Calculated properties

- W segregated at the fcc Ir Σ5 (210)[001] symmetric tilt GB, substituting for Ir, 1.21 solute atoms per nm²: DFT-r2SCAN closest W-Ir approach 2.59 angstrom, Bader charge on the tungsten solute 1.37 e, GB expansion along the plane normal, referenced to the clean GB 0.01 angstrom